First-principles data

Formula, Symmetry, Theory, Remark, Net magnetic moment [μB/atom]
Ba5Pb2Te4, R-3m, optB86b-vdW, -, 0.00
Cr2InAs3, Pmn21, r2SCAN+rVV10, -, 0.00
nickel monofluoride (NiF), P4_2/mmc, r2SCAN+U, -, 0.00
Cr1 O6 Pt2 Ti1, C2/m, r2SCAN+U, the magnetic order is undecided, 0.30
Ba5 Ge1 N2, I4/mmm, r2SCAN, -, 0.00
F2 O1 Pt1, C2/m, r2SCAN+rVV10, -, 0.00
Cs2 Eu1 O2, P-1, r2SCAN, the magnetic order is undecided, 1.29
Cu3 O6 Tl1, Cmmm, r2SCAN+U, -, 0.00
Zr2MnCoSi2, P21/m, r2SCAN, -, 0.00
Cu1 Ir1 O2, Cm, r2SCAN, -, 0.00
Ge2 Nb1 O6, C2/c, r2SCAN, -, 0.00
Cu1 Ga1 Mn2, P4/mmm, r2SCAN, -, 0.00